First-principles data

| Formula | Symmetry | Case | Theory | Remark | Result |
|---|---|---|---|---|---|
| CuPt-ordered Ga2PAs | R3m | (11-20) surface, 8.0 Å film | PBE | - | average nearest-neighbor distance 2.388 Å; extent of the slab's atomic coordinates along the surface normal 6.664 Å; minimum interatomic distance 2.350 Å |
| GeSb2Se4 | - | arsenic atom occupying a selenium lattice site (As_Se) (next to 3 Ge) in a sheet, 1 in 16 | r²SCAN | doubtful: it includes the strain energy of another functional's geometry | substitution energy E_sub 1.14 eV |
| Cu2Sb-type Fe2As(100) surface | - | 5.5 Å film | PBE | - | surface energy γ 1.37 J m⁻² |
| calcite CaCO3 | R-3c | neutral C vacancy, 40-atom cell, from the pure elements | PBEsol | - | E_f 10.16 eV |